First-principles data

Calculations on gaseous MoCpH (name: (cyclopentadienyl)hydridomolybdenum) with B2GP-PLYP-D3(BJ)//ωB97X-D3(BJ) (remark: not checked against measurements; a ground state's spin is unsure) yield an ionization energy without geometry relaxation of 6.61 eV, an AIE of 6.35 eV, an EA_v of 0.62 eV and an EA_ad of 0.73 eV.

Calculations on gaseous Mo(CO)(N2) (name: carbonyl(dinitrogen)molybdenum) with B2GP-PLYP-D3(BJ)//ωB97X-D3(BJ) (remark: a ground state's spin is unsure) yield an ionization energy without geometry relaxation of 6.48 eV.

Calculations on gaseous HONO (name: nitrous acid) with ωB97M-V//ωB97X-D3(BJ) yield an ionization energy without geometry relaxation of 11.55 eV, an AIE of 10.82 eV and an EA_ad of 0.34 eV.

Calculations on gaseous Nb(NH2)5 (name: pentaamidoniobium) with B2GP-PLYP-D3(BJ)//ωB97X-D3(BJ) (remark: not checked against measurements; spin-contaminated) yield an ionization energy without geometry relaxation of 8.56 eV.

With PBE0-D3(BJ)//ωB97X-D3(BJ), we obtain for gaseous ScCl3 (name: scandium trichloride) (remark: not checked against measurements) an ionization energy without geometry relaxation of 11.17 eV, an AIE of 10.73 eV, an EA_v of 1.63 eV, an EA_ad of 1.86 eV and a VDE of the anion of 2.16 eV.

With ωB97M-V//ωB97X-D3(BJ), we obtain for gaseous SeH(OtBu) (name: (tert-butoxo)hydridoselenium) (remark: not checked against measurements) an ionization energy without geometry relaxation of 8.82 eV and an EA_ad of 0.61 eV.

Calculations on gaseous CaBr2 (name: calcium dibromide) with r2SCAN-D4//ωB97X-D3(BJ) (remark: not checked against measurements) yield an ionization energy without geometry relaxation of 9.39 eV, an AIE of 8.94 eV, an EA_v of 0.98 eV, an EA_ad of 1.18 eV and a VDE of the anion of 1.38 eV.

Calculations on gaseous Ru(dmbd)(CO)2 (name: dicarbonyl(2,3-dimethylbutadiene)ruthenium) with PBE0-D3(BJ)//ωB97X-D3(BJ) (remark: not checked against measurements) yield an ionization energy without geometry relaxation of 7.84 eV, an AIE of 6.87 eV, an EA_v of 0.92 eV, an EA_ad of 1.23 eV and a VDE of the anion of 1.51 eV.

Calculations on gaseous HfMe(OMe) (name: methoxo(methyl)hafnium) with r2SCAN-D4//ωB97X-D3(BJ) (remark: not checked against measurements) yield an ionization energy without geometry relaxation of 6.19 eV, an AIE of 5.76 eV, an EA_v of 0.53 eV, an EA_ad of 0.58 eV and a VDE of the anion of 0.46 eV.

With PBE0-D3(BJ)//ωB97X-D3(BJ), we obtain for gaseous Ni(NH3) (name: amminenickel) (remark: not checked against measurements; a ground state's spin is unsure; not a one-electron transition, so may not be a spectrum's first strong band) an ionization energy without geometry relaxation of 5.82 eV and an EA_v of 0.35 eV.

With CCSD(T)//ωB97X-D3(BJ), we obtain for gaseous ClO3F (name: fluorotrioxochlorine) (remark: not checked against measurements) an ionization energy without geometry relaxation of 13.14 eV, an AIE of 12.95 eV, an EA_ad of 2.51 eV and a VDE of the anion of 4.63 eV.

With r2SCAN-D4//ωB97X-D3(BJ), we obtain for gaseous SeH(SMe) (name: hydrido(methanethiolato)selenium) (remark: not checked against measurements) an ionization energy without geometry relaxation of 8.94 eV, an AIE of 8.12 eV, an EA_ad of 0.80 eV and a VDE of the anion of 1.98 eV.